Relaxed structures from a DFT study of atomic I adsorbed on Si-terminated tetragonal WSi2(112) precovered with 18.5 W per nm²

They can include metastable forms and reference structures, such as a clean host or a free molecule. Learned potentials proposed many of the starting structures, and made any amorphous part.

A slab (ISi60W47), relaxed in rev-vdW-DF2 with the first 48 atoms held:
108
Lattice="12.8777 0 0 -3.2607 9.6582 0 0 0 27.5" pbc="T T F"
Si 3.079 3.092 6
Si 9.518 3.092 6
Si -0.154 6.311 6
Si 6.285 6.311 6
Si 3.051 9.531 6
Si 9.49 9.531 6
Si 5.51 2.3 6.67
Si 11.949 2.3 6.67
Si 2.276 5.519 6.67
Si 8.715 5.519 6.67
Si -0.957 8.739 6.67
Si 5.482 8.739 6.67
W 1.479 1.485 7.322
W 7.918 1.485 7.322
W 4.685 4.705 7.322
W 11.124 4.705 7.322
W 1.451 7.924 7.322
W 7.89 7.924 7.322
Si 3.887 0.671 7.973
Si 10.326 0.671 7.973
Si 0.654 3.89 7.973
Si 7.093 3.89 7.973
Si 3.86 7.109 7.973
Si 10.299 7.109 7.973
Si 3.085 3.098 8.643
Si 9.524 3.098 8.643
Si -0.148 6.317 8.643
Si 6.29 6.317 8.643
Si 3.057 9.537 8.643
Si 9.496 9.537 8.643
W 5.493 2.283 9.294
W 11.932 2.283 9.294
W 2.26 5.503 9.294
W 8.699 5.503 9.294
W -0.973 8.722 9.294
W 5.465 8.722 9.294
Si 1.462 1.468 9.946
Si 7.901 1.468 9.946
Si 4.668 4.688 9.946
Si 11.107 4.688 9.946
Si 1.435 7.907 9.946
Si 7.874 7.907 9.946
Si 3.893 0.676 10.616
Si 10.332 0.676 10.616
Si 0.66 3.896 10.616
Si 7.099 3.896 10.616
Si 3.866 7.115 10.616
Si 10.304 7.115 10.616
W 3.071 3.081 11.301
W 9.507 3.08 11.273
W -0.156 6.307 11.3
W 6.267 6.308 11.277
W 3.052 9.517 11.306
W 9.476 9.533 11.307
Si 5.501 2.284 11.914
Si 8.711 5.525 11.869
Si 11.912 2.275 11.963
Si 2.248 5.48 11.964
Si -0.972 8.729 11.95
Si 5.446 8.701 11.953
Si 11.107 4.698 12.542
Si 1.458 1.491 12.614
Si 7.921 1.46 12.613
Si 4.679 4.691 12.591
Si 1.461 7.918 12.578
Si 7.875 7.915 12.576
W 3.924 0.67 13.207
W 7.118 3.94 13.161
W 10.296 7.149 13.22
W 10.313 0.678 13.278
W 0.648 3.897 13.273
W 3.853 7.079 13.277
Si -0.14 6.275 13.904
Si 9.44 9.54 13.942
Si 9.467 3.021 13.967
Si 3.07 3.084 13.961
Si 6.247 6.303 13.964
Si 3.077 9.496 14.004
Si 8.662 5.636 14.384
Si 5.819 2.338 14.541
Si 5.434 8.614 14.636
Si 11.859 2.354 14.731
Si -0.888 8.894 14.68
Si 2.171 5.405 14.785
W 10.967 4.744 15.085
W 1.389 1.589 15.222
W 4.839 4.61 15.214
W 7.844 7.872 15.213
W 1.479 7.969 15.172
W 7.985 1.295 15.385
W 3.945 1.351 15.903
W 7.812 3.844 15.998
W 10.498 0.615 16.085
W 3.809 6.88 16.209
W 0.417 4.013 16.277
W -0.928 6.859 16.298
W -2.835 8.973 16.433
W 6.56 6.117 16.726
W 2.981 3.837 16.829
W 9.236 6.157 16.761
W 2.918 9.557 16.798
W 10.296 3.055 16.866
W 5.811 2.595 17.132
W 5.427 8.57 17.115
W 1.432 6.274 17.245
W -0.205 9.074 17.247
W -0.302 1.668 17.337
I 4.317 3.611 19.261

A slab (ISi60W47), relaxed in rev-vdW-DF2 with the first 48 atoms held:
108
Lattice="12.8777 0 0 -3.2607 9.6582 0 0 0 27.5" pbc="T T F"
Si 3.079 3.092 6
Si 9.518 3.092 6
Si -0.154 6.311 6
Si 6.285 6.311 6
Si 3.051 9.531 6
Si 9.49 9.531 6
Si 5.51 2.3 6.67
Si 11.949 2.3 6.67
Si 2.276 5.519 6.67
Si 8.715 5.519 6.67
Si -0.957 8.739 6.67
Si 5.482 8.739 6.67
W 1.479 1.485 7.322
W 7.918 1.485 7.322
W 4.685 4.705 7.322
W 11.124 4.705 7.322
W 1.451 7.924 7.322
W 7.89 7.924 7.322
Si 3.887 0.671 7.973
Si 10.326 0.671 7.973
Si 0.654 3.89 7.973
Si 7.093 3.89 7.973
Si 3.86 7.109 7.973
Si 10.299 7.109 7.973
Si 3.085 3.098 8.643
Si 9.524 3.098 8.643
Si -0.148 6.317 8.643
Si 6.29 6.317 8.643
Si 3.057 9.537 8.643
Si 9.496 9.537 8.643
W 5.493 2.283 9.294
W 11.932 2.283 9.294
W 2.26 5.503 9.294
W 8.699 5.503 9.294
W -0.973 8.722 9.294
W 5.465 8.722 9.294
Si 1.462 1.468 9.946
Si 7.901 1.468 9.946
Si 4.668 4.688 9.946
Si 11.107 4.688 9.946
Si 1.435 7.907 9.946
Si 7.874 7.907 9.946
Si 3.893 0.676 10.616
Si 10.332 0.676 10.616
Si 0.66 3.896 10.616
Si 7.099 3.896 10.616
Si 3.866 7.115 10.616
Si 10.304 7.115 10.616
W 3.07 3.08 11.301
W 9.506 3.081 11.269
W -0.153 6.31 11.29
W 6.269 6.305 11.282
W 3.052 9.52 11.304
W 9.475 9.531 11.311
Si 5.494 2.277 11.918
Si 8.708 5.517 11.877
Si 5.448 8.703 11.945
Si 11.912 2.272 11.953
Si 2.258 5.48 11.958
Si -0.982 8.73 11.969
Si 11.109 4.701 12.512
Si 1.462 1.494 12.618
Si 7.925 1.464 12.61
Si 4.678 4.686 12.593
Si 1.463 7.928 12.563
Si 7.879 7.916 12.573
W 3.917 0.673 13.231
W 7.12 3.917 13.179
W 10.292 7.147 13.235
W 10.314 0.672 13.26
W 0.649 3.899 13.269
W 3.855 7.08 13.274
Si -0.109 6.298 13.871
Si 9.454 3.006 14.015
Si 3.07 3.075 14.003
Si 6.256 6.304 13.955
Si 3.085 9.513 14
Si 9.449 9.551 13.981
Si 8.662 5.613 14.405
Si 5.737 2.299 14.543
Si 5.431 8.638 14.622
Si 11.885 2.378 14.687
Si 2.195 5.448 14.757
Si -0.899 8.927 14.778
W 11.005 4.775 15.027
W 1.485 7.985 15.136
W 1.356 1.609 15.227
W 4.855 4.631 15.206
W 7.842 7.872 15.207
W 7.967 1.306 15.4
W 10.554 0.643 16.025
W 3.897 1.232 15.991
W 7.638 3.869 16.015
W 0.432 4.073 16.241
W 3.833 6.887 16.229
W -0.913 6.832 16.258
W -2.876 8.768 16.483
W 10.27 3.1 16.773
W 2.951 3.889 16.752
W 6.55 6.138 16.752
W 9.238 6.078 16.769
W 2.892 9.446 16.849
W 5.764 2.512 17.076
W 5.494 8.628 17.086
W -0.295 1.791 17.291
W 1.525 6.383 17.275
W -0.075 8.957 17.385
I -2.303 9.654 19.125

A slab (ISi60W47), relaxed in rev-vdW-DF2 with the first 48 atoms held:
108
Lattice="12.8777 0 0 -3.2607 9.6582 0 0 0 27.5" pbc="T T F"
Si 3.079 3.092 6
Si 9.518 3.092 6
Si -0.154 6.311 6
Si 6.285 6.311 6
Si 3.051 9.531 6
Si 9.49 9.531 6
Si 5.51 2.3 6.67
Si 11.949 2.3 6.67
Si 2.276 5.519 6.67
Si 8.715 5.519 6.67
Si -0.957 8.739 6.67
Si 5.482 8.739 6.67
W 1.479 1.485 7.322
W 7.918 1.485 7.322
W 4.685 4.705 7.322
W 11.124 4.705 7.322
W 1.451 7.924 7.322
W 7.89 7.924 7.322
Si 3.887 0.671 7.973
Si 10.326 0.671 7.973
Si 0.654 3.89 7.973
Si 7.093 3.89 7.973
Si 3.86 7.109 7.973
Si 10.299 7.109 7.973
Si 3.085 3.098 8.643
Si 9.524 3.098 8.643
Si -0.148 6.317 8.643
Si 6.29 6.317 8.643
Si 3.057 9.537 8.643
Si 9.496 9.537 8.643
W 5.493 2.283 9.294
W 11.932 2.283 9.294
W 2.26 5.503 9.294
W 8.699 5.503 9.294
W -0.973 8.722 9.294
W 5.465 8.722 9.294
Si 1.462 1.468 9.946
Si 7.901 1.468 9.946
Si 4.668 4.688 9.946
Si 11.107 4.688 9.946
Si 1.435 7.907 9.946
Si 7.874 7.907 9.946
Si 3.893 0.676 10.616
Si 10.332 0.676 10.616
Si 0.66 3.896 10.616
Si 7.099 3.896 10.616
Si 3.866 7.115 10.616
Si 10.304 7.115 10.616
W 3.071 3.082 11.3
W 9.506 3.081 11.274
W -0.154 6.309 11.304
W 6.265 6.308 11.282
W 3.053 9.516 11.303
W 9.478 9.532 11.308
Si 5.499 2.281 11.913
Si 8.705 5.521 11.869
Si -0.97 8.733 11.944
Si 5.445 8.701 11.943
Si 11.915 2.278 11.954
Si 2.255 5.482 11.962
Si 11.105 4.699 12.532
Si 1.463 1.494 12.612
Si 7.922 1.459 12.609
Si 4.678 4.686 12.6
Si 1.463 7.927 12.584
Si 7.872 7.913 12.575
W 3.929 0.667 13.218
W 7.113 3.931 13.17
W 10.295 7.154 13.22
W 10.316 0.679 13.256
W 0.65 3.9 13.27
W 3.848 7.076 13.283
Si -0.123 6.28 13.899
Si 9.431 9.53 13.945
Si 9.458 3.015 13.98
Si 3.058 3.094 13.966
Si 6.242 6.293 13.978
Si 3.086 9.499 14.022
Si 8.661 5.643 14.38
Si 5.784 2.297 14.519
Si 5.439 8.636 14.601
Si -0.95 8.89 14.63
Si 11.857 2.368 14.699
Si 2.184 5.447 14.774
W 10.978 4.762 15.071
W 1.374 1.569 15.223
W 4.843 4.607 15.241
W 7.833 7.868 15.23
W 1.423 8.065 15.199
W 7.985 1.301 15.37
W 3.881 1.472 15.963
W 7.814 3.881 16.009
W 10.529 0.642 16.054
W 0.417 4.037 16.229
W -0.947 6.883 16.249
W 3.803 6.907 16.207
W -2.854 8.966 16.467
W 10.315 3.082 16.846
W 2.912 3.991 16.842
W 6.55 6.097 16.753
W 9.233 6.175 16.765
W 2.928 9.489 16.878
W 5.888 2.553 17.052
W 5.514 8.586 17.062
W -0.226 9.098 17.247
W -0.294 1.719 17.326
W 1.526 6.326 17.322
I 1.559 8.417 19.297
